Calculated properties

* initially bare α-Al2O3(0001), then modified (O replaced by 2 Cl: 5.1 per nm²), recoil ejection of AlCl from the surface, kick along the outward normal to the group fragment of 1 Al and 1 Cl as a whole with ligands that it shared with its neighbours, which has 2 Al-O, 2 Al-Cl and 1 Cl-Al bonds to the surface and whose Al lies 4.32 Å below the highest atom, 1.37 nm² cell at 0 K: DFT (r2SCAN) mean Al–O anchoring bond length, pre-kick 1.81 Å, mean Al–Cl anchoring bond length, pre-kick 2.33 Å, Cl–Al bond length to the surface before the recoil 2.43 Å, Al-Cl bond length within the group before the kick 2.17 Å, total Bader charge of the group before recoil 1.64 e, q(Al) of the kicked atom (Bader partitioning, before recoil) 2.44 e